Relaxed structures from a DFT study of interstitial H near the interface of Al2O3 on In-terminated InP(001)

They can include metastable forms and reference structures, such as a clean host or a free molecule. Learned potentials proposed many of the starting structures, and made any amorphous part.

A periodic cell (Al58H3In56O98P48, charge -1), relaxed in r2SCAN:
263
Lattice="11.8136 0 0 0 11.8136 0 0.3338 0.4991 31.6408" pbc="T T T"
In 0.375 0.121 0.038
In 6.428 5.575 0.04
O 7.5 10.62 0.04
In 2.709 3.13 0.223
In 11.613 6.179 0.223
In 5.921 0.121 0.315
In 9.019 3.044 0.299
In 8.8 9.132 0.639
In 2.889 9.119 0.934
P 4.458 4.638 1.521
P 7.365 1.717 1.693
P 7.27 7.408 1.717
P 10.494 10.689 1.731
P 1.444 1.629 1.847
P 10.315 4.629 1.785
P 1.391 7.405 1.846
P 4.5 10.657 1.996
In 5.857 3.21 3.139
In 8.915 0.226 3.161
In 11.8 3.138 3.242
In 3.072 6.038 3.192
In 8.807 6.083 3.243
In 11.77 9.09 3.218
In 5.938 8.97 3.27
In 2.913 0.274 3.383
P 4.487 1.733 4.735
P 10.306 1.702 4.737
P 1.537 4.602 4.678
P 7.341 4.607 4.716
P 4.415 7.565 4.744
P 10.328 7.567 4.689
P 7.45 10.521 4.654
P 1.465 10.505 4.755
In 5.963 0.186 6.144
In 11.86 6.106 6.131
In 11.801 0.21 6.183
In 2.983 3.166 6.211
In 8.841 3.167 6.201
In 5.922 6.108 6.205
In 2.955 9.061 6.217
In 8.892 9.066 6.176
P 10.366 4.649 7.632
P 4.463 10.552 7.646
P 1.493 1.678 7.658
P 7.395 1.666 7.676
P 4.449 4.642 7.689
P 1.48 7.578 7.67
P 7.407 7.603 7.66
P 10.348 10.54 7.674
In 2.983 0.212 9.131
In 5.935 3.165 9.147
In 11.832 3.17 9.123
In 2.972 6.121 9.142
In 8.912 6.137 9.119
In 5.929 9.081 9.136
In 11.826 9.067 9.143
In 8.888 0.211 9.152
P 4.449 1.698 10.617
P 10.375 1.693 10.616
P 1.478 4.667 10.608
P 7.437 4.659 10.591
P 4.467 7.581 10.609
P 10.372 7.59 10.638
P 7.406 10.549 10.618
P 1.487 10.559 10.605
In 2.95 9.045 12.043
In 11.839 0.216 12.12
In 5.966 0.253 12.089
In 2.966 3.2 12.061
In 8.921 3.206 12.079
In 5.985 6.138 12.092
In 11.847 6.122 12.142
In 8.883 9.074 12.093
P 7.452 1.753 13.549
P 4.492 4.638 13.527
P 4.447 10.528 13.452
P 1.476 1.773 13.555
P 10.372 4.645 13.624
P 1.495 7.635 13.607
P 7.465 7.58 13.604
P 10.325 10.559 13.576
In 3.01 0.242 14.874
In 3.04 6.128 14.981
In 5.995 9.178 14.954
In 8.902 0.284 15.066
In 5.939 3.175 15.053
In 11.699 9.014 15.098
In 11.794 3.159 15.152
In 8.962 6.135 15.165
P 1.355 10.76 16.319
P 4.667 1.414 16.406
P 4.596 7.599 16.42
P 1.665 4.596 16.476
P 7.297 10.741 16.476
P 7.431 4.58 16.596
P 10.387 1.638 16.672
P 10.517 7.441 16.731
In 2.954 9.174 17.382
In 3.069 2.818 17.646
In 8.847 9.094 17.571
In 6.33 6.434 17.928
In 0.311 0.408 18.21
In 8.811 2.991 18.172
O 1.46 7.985 18.279
In 6.04 0.317 18.462
In 1.041 5.991 18.48
O 7.273 8.117 18.593
O 1.506 1.996 18.802
O 7.776 1.361 19.128
O 4.384 3.334 19.146
O 2.604 10.206 19.233
H 9.527 4.062 19.313
O 8.587 10.226 19.394
O 3.115 5.905 19.521
O 4.276 0.705 19.722
Al 1.214 9.045 19.657
O 5.589 10.251 19.788
O 0.58 4.517 19.887
O 5.944 5.854 19.889
Al 7.103 9.284 19.935
O 11.323 9.316 19.948
Al 4.483 4.856 19.974
O 11.537 11.744 20.142
Al 1.094 2.873 20.272
Al 3.916 10.867 20.272
Al 10.058 10.635 20.364
O 11.737 6.949 20.641
Al 4.324 2.251 20.756
Al 7.938 1.359 20.94
O 11.363 2.428 21.005
Al 2.84 6.807 20.998
O 2.166 8.388 20.996
O 6.207 2.144 21.085
O 2.557 2.965 21.258
O 9.498 0.407 21.353
Al 0.313 5.454 21.358
O 7.176 8.231 21.396
Al 6.168 6.712 21.532
Al 10.946 8.305 21.511
O 4.707 4.033 21.558
O 8.509 2.977 21.657
O 4.398 6.992 21.704
O 9.563 9.536 21.678
Al 11.335 0.781 21.835
O 3.134 10.677 21.92
O 1.978 5.63 22.014
Al 10.207 3.22 22.13
Al 6.707 3.627 22.052
O 7.261 11.922 22.132
O 4.231 1.159 22.333
O 7.062 5.352 22.345
O 10.838 4.852 22.392
Al 2.129 9.289 22.537
O 1.201 0.912 22.558
Al 3.03 4.216 22.606
O 9.879 7.364 22.699
O 0.323 9.059 22.669
Al 5.911 1.066 22.78
Al 8.466 8.551 22.752
Al 2.808 12.126 23.012
Al 8.893 11.499 23.059
H 5.927 7.083 23.231
O 10.793 11.469 23.262
O 10.938 2.291 23.45
O 6.471 2.673 23.523
Al 4.326 6.951 23.587
O 4.124 5.151 23.717
Al 10.262 5.973 23.699
O 3.004 8.197 23.67
O 1.634 3.745 23.827
O 8.47 9.976 23.943
Al 1.017 2.055 23.973
Al 11.752 10.221 23.974
Al 7.265 5.951 24.074
O 7.675 7.664 24.134
O 8.749 1.13 24.181
O 1.776 10.385 24.15
O 8.892 5.123 24.419
O 6.087 0.434 24.538
O 2.738 1.282 24.538
O 11.761 6.267 24.645
Al 7.234 1.768 24.798
Al 10.238 1.651 25.101
Al 1.23 5.015 25.055
Al 2.439 9.036 25.146
O 4.901 7.023 25.285
O 12.022 1.461 25.434
O 6.596 4.952 25.374
Al 8.106 8.913 25.392
O 11.034 9.549 25.428
Al 4.646 5.116 25.479
O 2.748 5.549 25.706
O 9.505 7.547 25.806
O 6.299 9.575 25.787
Al 8.35 4.162 25.892
Al 11.399 7.731 25.87
O 10.075 3.289 25.99
Al 5.956 11.287 26.006
Al 3.604 1.609 26.053
O 4.418 3.237 26.139
O 1.319 8.226 26.24
O 7.657 2.526 26.292
O 3.621 9.186 26.372
O 9.69 0.439 26.486
Al 5.232 8.294 26.464
O 0.891 4.275 26.646
O 4.511 12.016 26.704
Al 10.302 10.495 26.889
Al 0.69 1.058 27.045
O 8.656 9.662 26.98
O 2.324 1.575 27.331
Al 11.215 3.616 27.329
Al 9.422 6.607 27.282
O 11.184 6.557 27.251
O 12.043 11.229 27.255
Al 2.614 5.08 27.4
O 4.542 5.455 27.356
O 6.761 7.519 27.406
O 6.857 12.057 27.364
O 8.723 5.007 27.454
Al 8.375 1.19 27.557
Al 2.582 8.249 27.676
Al 4.857 3.731 27.883
O 11.45 2.022 28.113
O 2.022 6.549 28.234
O 4.392 7.938 28.215
Al 5.807 6.278 28.317
Al 7.911 8.745 28.372
O 10.911 9.361 28.414
Al 5.319 0.511 28.451
O 4.857 2.175 28.604
O 3.089 3.844 28.581
O 6.356 4.542 28.63
Al 0.353 6.137 28.605
O 8.843 2.596 28.741
O 9.02 7.361 28.784
O 1.972 9.603 28.822
Al 0.375 10.452 28.805
Al 8.054 4.16 28.938
O 11.563 4.478 28.929
Al 3.035 1.996 28.961
O 9.013 12.006 29.03
O 6.52 9.693 29.058
O 3.655 12.009 29.286
Al 10.371 1.301 29.401
Al 5.276 8.592 29.608
Al 10.235 8.321 29.76
O 11.68 7.146 29.873
O 8.783 9.472 29.93
Al 3.013 10.556 29.915
Al 7.762 10.987 29.888
O 11.618 11.771 29.888
O 6.343 12.162 29.923
O 5.939 6.98 30.004
O 1.71 2.168 30.192
Al 0.48 3.463 30.209
O 4.152 9.398 30.642
O 8.175 4.747 30.652
O 10.841 2.461 30.797
H 4.322 2.654 31.095
O 1.255 4.682 31.244
O 2.062 10.868 31.356
O 10.47 8.265 31.557

A periodic cell (Al58H3In56O98P48, net moment 1 μB), relaxed in r2SCAN:
263
Lattice="11.8136 0 0 0 11.8136 0 0.3338 0.4991 31.6408" pbc="T T T"
In 0.549 0.144 0.069
In 8.98 3.043 0.101
In 11.517 6.284 0.146
O 7.922 10.873 0.111
In 2.762 3.329 0.212
In 6.086 0.027 0.476
In 8.936 9.24 0.881
In 2.96 9.068 0.991
P 4.528 4.776 1.544
P 7.428 1.794 1.702
P 10.28 4.641 1.674
P 1.563 1.73 1.824
P 1.364 7.402 1.835
P 7.322 7.504 1.756
P 10.663 10.789 1.842
P 4.552 10.627 2.06
In 5.905 3.295 3.125
In 8.985 0.316 3.18
In 11.82 3.209 3.164
In 3.073 6.079 3.21
In 8.856 6.101 3.224
In 0.059 9.116 3.287
In 2.981 0.338 3.383
In 5.99 8.986 3.371
P 4.553 1.794 4.728
P 10.377 1.784 4.739
P 1.549 4.627 4.673
P 7.39 4.658 4.725
P 10.368 7.592 4.69
P 7.517 10.583 4.669
P 4.426 7.587 4.784
P 1.553 10.566 4.782
In 6.013 0.239 6.147
In 0.081 6.138 6.138
In 11.848 0.259 6.179
In 3.012 3.195 6.198
In 8.889 3.218 6.207
In 5.953 6.132 6.221
In 8.939 9.098 6.179
In 3.008 9.109 6.258
P 10.404 4.694 7.647
P 1.534 1.716 7.665
P 7.441 1.713 7.679
P 4.473 4.663 7.692
P 1.51 7.614 7.677
P 7.441 7.64 7.66
P 4.518 10.606 7.661
P 10.393 10.579 7.667
In 3.016 0.245 9.14
In 8.924 0.24 9.147
In 11.867 3.204 9.124
In 2.996 6.143 9.142
In 8.937 6.171 9.126
In 5.965 9.112 9.139
In 11.851 9.098 9.149
In 5.962 3.189 9.152
P 4.475 1.728 10.628
P 10.403 1.729 10.608
P 1.504 4.695 10.618
P 7.463 4.686 10.592
P 4.491 7.608 10.597
P 10.394 7.62 10.646
P 1.512 10.59 10.606
P 7.435 10.584 10.615
In 2.965 9.057 12.032
In 5.988 0.274 12.095
In 11.862 0.253 12.112
In 2.982 3.22 12.075
In 8.945 3.225 12.079
In 5.996 6.155 12.083
In 8.894 9.097 12.096
In 11.859 6.138 12.151
P 4.461 10.538 13.436
P 7.467 1.781 13.547
P 4.513 4.658 13.527
P 1.486 1.799 13.569
P 10.389 4.654 13.637
P 7.462 7.603 13.596
P 1.512 7.652 13.602
P 10.322 10.613 13.551
In 3.026 0.246 14.867
In 3.05 6.133 14.984
In 11.714 9.072 15.047
In 5.974 9.174 14.961
In 8.908 0.314 15.081
In 5.961 3.203 15.065
In 11.776 3.145 15.194
In 8.941 6.131 15.155
P 1.364 10.771 16.305
P 4.711 1.398 16.378
P 4.581 7.6 16.437
P 7.252 10.78 16.45
P 1.697 4.575 16.476
P 7.456 4.574 16.629
P 10.469 7.54 16.641
P 10.387 1.618 16.714
In 2.903 9.148 17.393
In 3.062 2.73 17.648
In 8.825 9.135 17.584
In 6.325 6.423 17.931
In 0.321 0.334 18.256
In 8.807 2.941 18.25
O 1.435 7.917 18.28
In 6.061 0.309 18.523
In 1.288 5.91 18.564
O 7.259 8.118 18.569
O 1.449 1.999 18.773
O 4.349 3.36 19.105
O 7.82 1.285 19.16
O 2.535 10.158 19.217
H 9.486 4.055 19.37
O 8.53 10.243 19.372
O 4.26 0.697 19.666
O 3.186 5.974 19.685
Al 1.198 8.912 19.72
O 5.539 10.236 19.758
O 5.909 5.892 19.919
Al 7.051 9.278 19.913
O 11.312 9.327 19.918
O 0.625 4.54 19.957
Al 4.493 4.826 19.992
Al 3.843 10.861 20.238
O 11.477 11.769 20.172
Al 1.061 2.854 20.271
Al 10.007 10.678 20.361
Al 4.39 2.242 20.726
O 11.839 7.002 20.711
O 6.246 2.369 20.865
Al 7.822 1.425 21.021
O 11.339 2.424 21.011
O 2.266 8.348 21.038
O 2.535 2.93 21.203
Al 2.986 6.807 21.227
O 9.401 0.411 21.373
Al 0.368 5.488 21.427
O 7.084 8.215 21.372
Al 6.132 6.688 21.531
Al 10.921 8.333 21.49
O 4.645 4.05 21.573
O 9.511 9.513 21.595
O 8.473 3.017 21.792
O 3.03 10.672 21.832
Al 11.36 0.792 21.895
Al 6.588 3.606 22.135
O 4.476 6.861 22.128
Al 10.201 3.216 22.162
O 2.044 5.615 22.167
O 7.119 11.992 22.21
O 4.238 1.271 22.254
O 10.844 4.863 22.403
O 6.842 5.403 22.536
O 1.26 0.847 22.605
Al 3.014 4.026 22.593
O 9.813 7.371 22.616
O 0.3 9.099 22.631
Al 2.118 9.286 22.57
Al 8.417 8.559 22.67
Al 8.855 11.549 23.04
Al 5.663 0.684 23.139
Al 2.971 12.052 23.063
O 10.772 11.462 23.247
O 10.978 2.259 23.441
O 6.302 2.56 23.547
Al 10.179 6.014 23.645
O 2.833 8.082 23.727
H 4.454 11.271 23.7
O 1.569 3.703 23.773
O 8.472 9.987 23.846
O 4.093 4.706 23.894
Al 1.082 1.99 23.986
Al 3.768 6.53 23.995
O 7.57 7.695 24.015
Al 11.748 10.232 23.966
O 8.798 1.178 24.136
Al 7.134 6.011 24.235
O 1.762 10.323 24.215
O 8.864 5.202 24.456
O 2.779 1.268 24.582
O 11.664 6.35 24.581
O 6.28 0.412 24.823
Al 7.299 1.806 24.765
O 5.292 6.852 24.82
Al 1.133 5.091 24.854
Al 10.268 1.642 25.091
Al 2.383 8.959 25.205
Al 8.135 8.96 25.284
O 12.046 1.436 25.437
Al 4.999 4.435 25.372
O 6.722 4.72 25.39
O 2.557 5.966 25.376
O 10.965 9.568 25.4
O 6.355 9.555 25.628
O 9.41 7.606 25.75
Al 8.472 4.14 25.902
Al 11.334 7.769 25.854
O 10.175 3.331 25.976
Al 5.391 8.152 26.029
Al 3.679 1.336 26.106
O 4.601 2.896 26.181
Al 6.119 11.203 26.226
O 7.785 2.512 26.26
O 3.707 8.724 26.329
O 1.221 8.319 26.356
O 9.698 0.478 26.492
O 1.015 4.282 26.451
O 8.567 9.742 26.897
Al 10.246 10.53 26.869
O 4.577 11.794 26.851
Al 0.741 0.972 27.011
O 4.472 5.288 26.975
Al 2.594 5.084 27.128
Al 11.392 3.588 27.236
O 11.067 6.543 27.186
Al 9.301 6.658 27.227
O 6.545 7.433 27.23
O 12.042 11.172 27.232
O 2.38 1.41 27.35
O 8.61 5.067 27.436
Al 8.41 1.315 27.608
O 6.944 12.082 27.569
Al 2.579 8.082 27.713
Al 4.785 3.635 27.909
O 11.537 2.001 28.06
O 1.909 6.426 28.094
Al 5.529 6.317 28.236
Al 7.652 8.867 28.253
O 3.04 3.795 28.378
O 10.798 9.433 28.419
Al 12.068 6.142 28.538
O 4.136 7.533 28.517
O 6.13 4.631 28.644
O 6.076 9.675 28.609
Al 5.361 12.191 28.608
O 4.868 2.093 28.701
O 8.83 7.486 28.659
O 8.548 2.706 28.785
O 11.652 4.44 28.819
O 2 9.523 28.838
Al 0.407 10.359 28.758
Al 7.86 4.28 28.903
Al 3.048 1.926 28.969
O 9.226 12.155 29.066
Al 10.686 1.217 29.431
O 3.66 11.966 29.406
Al 5.154 8.546 29.547
Al 10.006 8.408 29.673
O 11.473 7.123 29.795
O 8.466 9.563 29.769
O 6.103 7.091 29.916
O 11.828 11.71 29.894
Al 3.005 10.495 29.976
Al 8.032 11.237 29.987
O 6.409 12.008 30.089
O 1.738 2.179 30.181
Al 0.559 3.515 30.173
O 8.115 4.863 30.61
O 10.921 2.488 30.733
O 4.163 9.36 30.704
H 4.306 3.043 30.879
O 1.271 4.764 31.2
O 10.369 8.431 31.43
O 2.102 10.807 31.449
In 6.793 6.235 31.631

A periodic cell (Al58H3In56O98P48, charge -1), relaxed in r2SCAN:
263
Lattice="11.8136 0 0 0 11.8136 0 0.3338 0.4991 31.6408" pbc="T T T"
In 0.453 0.162 0.035
O 7.945 10.869 0.054
In 9.015 3.134 0.222
In 11.449 6.3 0.224
In 6.1 0.014 0.4
In 2.736 3.484 0.396
In 2.926 9.064 0.979
In 8.874 9.235 1.029
P 7.341 1.842 1.683
P 4.35 5.019 1.671
P 1.452 1.764 1.813
P 10.232 4.719 1.807
P 7.127 7.639 1.819
P 1.268 7.487 1.889
P 10.588 10.855 1.883
P 4.503 10.683 2.004
In 5.763 3.421 3.057
In 8.874 0.374 3.215
In 11.771 3.251 3.243
In 8.684 6.229 3.228
In 2.919 0.391 3.349
In 11.792 9.197 3.345
In 2.872 6.099 3.356
In 5.956 9.125 3.457
P 4.466 1.869 4.726
P 7.285 4.706 4.733
P 10.266 7.664 4.737
P 10.284 1.832 4.781
P 1.382 4.678 4.843
P 4.324 7.688 4.818
P 1.503 10.641 4.818
P 7.423 10.725 4.799
In 11.777 0.319 6.205
In 5.905 0.37 6.218
In 2.942 3.244 6.238
In 8.793 3.29 6.222
In 5.853 6.207 6.211
In 11.74 6.219 6.237
In 8.851 9.175 6.223
In 2.94 9.179 6.311
P 1.46 1.766 7.722
P 4.407 4.727 7.732
P 10.282 4.738 7.737
P 1.431 7.681 7.739
P 7.355 7.69 7.699
P 10.33 10.64 7.719
P 4.442 10.682 7.734
P 7.368 1.805 7.756
In 2.937 0.305 9.195
In 8.854 0.3 9.178
In 5.891 3.278 9.204
In 11.79 3.253 9.165
In 2.928 6.202 9.172
In 8.827 6.231 9.182
In 5.898 9.17 9.174
In 11.785 9.164 9.194
P 4.421 1.783 10.68
P 10.347 1.759 10.676
P 1.445 4.74 10.664
P 7.381 4.751 10.688
P 4.436 7.656 10.659
P 10.329 7.67 10.689
P 1.45 10.638 10.679
P 7.39 10.623 10.672
In 5.936 0.32 12.117
In 2.929 3.267 12.106
In 8.886 3.271 12.108
In 2.918 9.113 12.076
In 8.852 9.139 12.14
In 11.799 0.281 12.177
In 5.923 6.216 12.165
In 11.802 6.194 12.167
P 4.425 10.586 13.497
P 1.457 1.822 13.615
P 7.428 1.81 13.594
P 4.433 4.703 13.606
P 1.472 7.683 13.649
P 10.357 4.686 13.667
P 7.45 7.636 13.679
P 10.299 10.6 13.655
In 2.99 0.286 14.918
In 5.946 9.216 14.986
In 8.882 0.352 15.097
In 5.905 3.222 15.071
In 2.957 6.162 15.058
In 11.728 9.072 15.131
In 11.804 3.225 15.191
In 8.902 6.11 15.187
P 1.378 10.771 16.393
P 4.615 1.504 16.453
P 4.573 7.618 16.456
P 7.256 10.796 16.496
P 1.541 4.721 16.607
P 10.389 1.681 16.7
P 7.386 4.599 16.663
P 10.459 7.473 16.756
In 2.927 9.139 17.457
In 8.792 9.142 17.555
In 3.027 2.96 17.658
In 6.275 6.46 17.971
In 0.31 0.445 18.217
In 8.815 3.026 18.183
In 6.015 0.37 18.445
In 0.418 6.172 18.443
O 1.469 7.941 18.38
O 7.266 8.125 18.611
O 1.527 2.018 18.81
O 7.768 1.401 19.14
O 4.407 3.318 19.186
H 9.566 4.113 19.308
O 2.628 10.136 19.333
O 8.602 10.229 19.401
O 3.396 6.028 19.747
O 4.278 0.668 19.752
Al 1.276 8.971 19.773
O 5.588 10.231 19.833
O 0.745 4.604 19.899
Al 7.1 9.304 19.93
Al 4.58 4.819 20.025
O 6.056 5.818 19.982
O 11.372 9.316 20.017
O 11.54 11.757 20.144
Al 1.12 2.918 20.253
Al 3.939 10.829 20.326
Al 10.082 10.649 20.354
Al 4.33 2.211 20.746
O 11.707 6.941 20.66
Al 7.948 1.374 20.942
O 11.382 2.457 20.958
O 6.219 2.138 21.113
O 2.229 8.312 21.134
Al 3.12 6.836 21.228
O 9.503 0.425 21.339
O 2.585 2.955 21.264
Al 0.497 5.499 21.379
O 7.135 8.226 21.388
Al 6.186 6.704 21.549
Al 10.915 8.323 21.519
O 4.752 4.016 21.626
O 8.514 3.024 21.681
O 9.53 9.559 21.675
Al 11.342 0.81 21.827
O 3.154 10.618 21.995
Al 10.25 3.247 22.101
Al 6.685 3.627 22.079
O 7.261 11.901 22.106
O 2.128 5.657 22.182
O 4.566 6.954 22.245
O 4.236 1.142 22.327
O 10.976 4.856 22.356
O 1.226 0.897 22.531
O 6.98 5.385 22.463
Al 3.09 4.101 22.631
O 9.785 7.341 22.643
Al 2.094 9.256 22.642
Al 8.403 8.541 22.697
O 0.276 9.037 22.701
Al 5.914 1.034 22.775
Al 8.893 11.439 23.003
Al 2.82 12.093 22.997
O 10.78 11.458 23.253
O 10.975 2.248 23.388
O 6.445 2.667 23.558
Al 10.332 5.981 23.594
O 1.648 3.709 23.805
O 2.778 8.138 23.844
O 4.185 4.843 23.937
O 8.425 9.902 23.898
Al 1.055 2.012 23.961
O 7.424 7.595 23.997
Al 11.701 10.208 23.999
O 8.769 1.086 24.1
Al 7.5 5.849 24.094
Al 3.72 6.63 24.146
O 1.709 10.402 24.201
O 9.059 5.018 24.312
O 6.105 0.402 24.529
O 2.783 1.216 24.526
O 11.745 6.326 24.577
H 5.759 7.651 24.586
Al 7.279 1.705 24.766
Al 1.189 5.071 24.92
Al 10.295 1.525 25.022
O 5.033 7.296 25.137
O 6.827 4.8 25.306
Al 8.029 8.858 25.343
Al 2.333 9.109 25.278
O 12.072 1.317 25.371
Al 5.122 4.381 25.352
O 10.944 9.501 25.413
O 2.588 5.969 25.466
O 9.389 7.466 25.662
O 6.282 9.549 25.656
Al 8.614 4.024 25.818
Al 11.341 7.723 25.845
O 10.261 3.215 25.896
Al 6.042 11.242 26.006
Al 3.656 1.35 26.06
O 4.692 2.835 26.099
O 7.808 2.467 26.205
O 1.198 8.288 26.331
O 9.713 12.162 26.379
O 1.057 4.252 26.477
O 3.543 9.151 26.493
Al 5.238 8.477 26.705
O 4.55 11.801 26.727
O 4.613 5.213 26.937
O 8.576 9.611 26.898
Al 10.236 10.437 26.914
Al 0.732 0.91 26.999
Al 11.417 3.54 27.238
Al 2.664 5.102 27.193
Al 9.334 6.6 27.212
O 11.107 6.553 27.199
O 6.745 7.367 27.172
O 12.04 11.106 27.249
O 2.37 1.432 27.294
O 8.79 4.946 27.311
O 6.91 12.051 27.346
Al 8.461 1.119 27.486
Al 2.478 8.145 27.706
Al 4.888 3.557 27.871
O 11.527 1.945 28
Al 5.782 6.156 28.119
O 4.245 7.539 28.128
O 1.928 6.444 28.153
Al 7.662 8.714 28.232
O 3.15 3.782 28.333
O 5.935 9.435 28.347
O 6.383 4.432 28.458
O 10.741 9.416 28.476
Al 5.341 12.124 28.508
O 8.911 2.488 28.593
Al 12.07 6.124 28.601
O 4.885 2.022 28.661
O 8.879 7.385 28.662
Al 8.137 4.06 28.758
O 11.688 4.405 28.8
Al 0.317 10.39 28.849
O 1.893 9.487 28.887
O 9.199 11.948 28.926
Al 3.047 1.916 28.951
O 3.652 11.89 29.29
Al 10.482 1.331 29.36
Al 5.1 8.359 29.502
Al 9.972 8.343 29.726
O 8.306 9.427 29.749
O 6.014 6.892 29.787
O 11.45 7.109 29.844
Al 2.981 10.457 29.946
O 11.685 11.773 29.889
Al 8.049 11.124 29.976
O 6.41 11.854 29.956
O 1.721 2.166 30.111
Al 0.543 3.495 30.215
O 8.599 4.694 30.284
O 4.098 9.233 30.605
O 10.895 2.486 30.74
H 4.182 3.172 30.938
O 1.213 4.784 31.21
O 2.092 10.842 31.399
In 7.022 5.96 31.544
O 10.294 8.463 31.468
